Calculated properties

| Formula | Symmetry | Case | Method | Electron work function [eV] |
|---|---|---|---|---|
| BaMg2AgZn | I4mm | (100) surface, 4.6 Å film | HISS | 2.78 |
| tetragonal Ta2AlO6(100) slab | P42/mnm, tetragonal | 7.0 Å thick layer | DFT (r2SCAN) | 4.03 |
| tetragonal Ta5Te2 | I4/mmm, tetragonal | two-dimensional structure, layer count 2 | rMS-RPBEl | 3.70 |
| tetragonal Sr2Pd(100) slab | I4/mcm, tetragonal | 14.9 Å thick layer | DFT (r2SCAN) | 2.40 |